Formula & Symmetry & Theory & Remark & Result \\
\hline
Zr5C2N3 & R-3m, no. 166 & MACE-MPA-0 (machine-learned potential) & - & bulk modulus B 258 GPa \\
Zr2CrB2 & P4/mbm & PBE & not the ground state & lowest zone-centre optic mode frequency (negative when imaginary) 116.2 1/cm \\